A neutral O vacancy in Ca2LuSbO6 in R-3 (40-atom cell, from the pure elements) was studied in hybrid DFT (HSE06) (remark: doubtful: it includes the strain energy of another functional's geometry), where its defect formation energy equals 4.29 eV.
Within DFT (PBEsol), a neutral La vacancy (next to 1 La, 12 Rh and 3 Sr) in SrLa3Rh8 in R3m (36-atom cell, from the pure elements) is found to have a defect formation energy of 3.44 eV.
Within DFT-LDA, a neutral vacancy on the nitrogen sublattice in RbC₂N₂I₃ in Pmmn (32-atom cell, from the pure elements) (remark: doubtful: it includes the strain energy of another functional's geometry) is found to have a defect formation energy of 4.54 eV.
A neutral vacancy on the arsenic sublattice (next to 4 Ga) in ordered In₀.₃₇₅Ga₀.₆₂₅As in Fmm2 (32-atom cell, from the pure elements) was studied in DFT (PBEsol), where its defect formation energy equals 2.98 eV.
A neutral hydrogen interstitial defect in Mg₁₄GaSn in Amm2 (32-atom cell, from the pure elements) was studied in PET-OMat-S (machine-learned potential), where its defect formation energy equals 0.23 eV.
Within hybrid DFT (HSE06), a neutral Sc-on-Zr antisite in ScZrPd4Ga2 in P-6m2 (32-atom cell, from the pure elements) (remark: doubtful: it includes the strain energy of another functional's geometry) is found to have a defect formation energy of -0.37 eV.
A neutral C vacancy (site 1 of 3) in Nb6C5N in P-31m (36-atom cell, from the pure elements) was studied in DFT (r2SCAN), where its defect formation energy equals 0.58 eV.
Within AM05, a neutral Bi vacancy in CsNa2Bi in P-3m1 (32-atom cell, from the pure elements) (remark: doubtful: it includes the strain energy of another functional's geometry) is found to have a defect formation energy of 2.25 eV.
Within DFT-LDA, a neutral Ca-on-La antisite in CaLa6Te8 in I4/mmm (30-atom cell, from the pure elements) (remark: doubtful: it includes the strain energy of another functional's geometry) is found to have a defect formation energy of 0.04 eV.
Within r2SCAN+rVV10, a neutral vacancy on the bismuth sublattice in RbMgBi in P4/nmm (24-atom cell, from the pure elements) (remark: doubtful: it includes the strain energy of another functional's geometry) is found to have a defect formation energy of 3.40 eV.
A neutral vacancy on the niobium sublattice in K₂NbRuO₆ in Fm3̄m (40-atom cell, from the pure elements) was studied in r2SCAN+SOC (remark: doubtful: it includes the strain energy of another functional's geometry), where its defect formation energy equals 10.59 eV.
Within PET-OMat-S (machine-learned potential), a neutral Al vacancy (next to 4 Al, 4 Cu and 4 Mn) in Mn3CuAl4 in P4/mmm (32-atom cell, from the pure elements) is found to have a defect formation energy of 1.98 eV.
Within r2SCAN+rVV10, neutral molybdenum on the tellurium site (site 3 of 3) in ordered MoS₀.₅Te₁.₅ in P6̄m2 (36-atom cell, from the pure elements) is found to have a defect formation energy of 3.94 eV.
Within hybrid DFT (HSE06), a neutral vacancy on the sulfur sublattice (site 1 of 3) in ordered Mg₀.₂₅Cd₀.₇₅S₀.₇₅Se₀.₂₅ in P3m1 (32-atom cell, from the pure elements) (remark: doubtful: it includes the strain energy of another functional's geometry) is found to have a defect formation energy of 3.86 eV.
Within DFT (r2SCAN), a neutral vacancy on the palladium sublattice in CaPd₂Ag₄ in I4/mmm (28-atom cell, from the pure elements) is found to have a defect formation energy of 1.52 eV.
Within SevenNet-l3i5 (machine-learned potential), a neutral Al vacancy (site 1 of 6) in Al3NAsSb in Cm (36-atom cell, from the pure elements) is found to have a defect formation energy of 0.99 eV.
Within DFT (r2SCAN), a neutral vacancy on the oxygen sublattice (5-fold site) in SrTcO₃ in Imma (30-atom cell, from the pure elements) is found to have a defect formation energy of 4.11 eV.
Within DFT (PBEsol), a neutral vacancy on the oxygen sublattice in lanthanum scandate (LaScO₃) in P6̄m2 (45-atom cell, from the pure elements) is found to have a defect formation energy of 5.46 eV.
Neutral aluminum on the magnesium site in Mg₃Y₃Zn₂Al in P31m (27-atom cell, from the pure elements) was studied in DFT (r2SCAN), where its defect formation energy equals -0.49 eV.
A neutral Hf-on-W antisite (site 1 of 2) in HfW2TiO8 in Imm2 (36-atom cell, from the pure elements) was studied in TM (remark: doubtful: it includes the strain energy of another functional's geometry), where its defect formation energy equals -5.45 eV.
A neutral vacancy on the nickel sublattice (site 3 of 3) in PdNi₃Se₆ in R3 (30-atom cell, from the pure elements) was studied in r2SCAN+rVV10 (remark: doubtful: it includes the strain energy of another functional's geometry), where its defect formation energy equals 1.36 eV.
A neutral vacancy on the gold sublattice in SrPd₃Au₂ in P6/mmm (36-atom cell, from the pure elements) was studied in DFT (r2SCAN), where its defect formation energy equals 1.38 eV.
A neutral vacancy on the indium sublattice in Pt₅InGe in P4/mmm (28-atom cell, from the pure elements) was studied in r2SCAN+SOC, where its defect formation energy equals 3.30 eV.
A neutral Si vacancy (site 3 of 3) in CoSi4 in P3121 (30-atom cell, Si-rich) was studied in optPBE-vdW, where its defect formation energy equals 1.30 eV.
Within DFT (r2SCAN), a neutral vacancy on the antimony sublattice in Au₃Sb₂ in P2₁/c (30-atom cell, Sb-rich) (remark: doubtful: it includes the strain energy of another functional's geometry) is found to have a defect formation energy of 1.04 eV.
A neutral helium interstitial defect in Bi₂AsTe in R3̄m (32-atom cell, from the pure elements) was studied in r2SCAN+SOC (remark: doubtful: it includes the strain energy of another functional's geometry), where its defect formation energy equals 0.87 eV.
Within MACE-MPA-0 (machine-learned potential), a neutral V-on-Ti antisite in Ti2VPd9 in P4/mmm (48-atom cell, from the pure elements) is found to have a defect formation energy of 1.63 eV.
Within SevenNet-l3i5 (machine-learned potential), a neutral vacancy on the chlorine sublattice (2-fold site) in a sheet of silver tetrachloroaurate (AgAuCl₄) (36-atom cell, from the pure elements) is found to have a defect formation energy of 0.92 eV.
A neutral vacancy on the tin sublattice in TiSn₃S₇Se in R3m (24-atom cell, from the pure elements) was studied in DFT (r2SCAN), where its defect formation energy equals 2.24 eV.
Within DFT-LDA, neutral tellurium on the selenium site (site 3 of 3) in ordered Mg₀.₄Cd₀.₆Se₀.₆Te₀.₄ in Cm (30-atom cell, from the pure elements) (remark: doubtful: it includes the strain energy of another functional's geometry) is found to have a defect formation energy of 0.31 eV.
A neutral Cu vacancy (next to 6 Au, 4 Cu and 2 Pt) in PtAu2Cu3 in C2/m (36-atom cell, from the pure elements) was studied in DFT (PBEsol), where its defect formation energy equals 0.90 eV.
Within rVV10, neutral nickel on the vanadium site in NiV₂F₁₂ in P1̄ (45-atom cell, from the pure elements) is found to have a defect formation energy of 8.87 eV.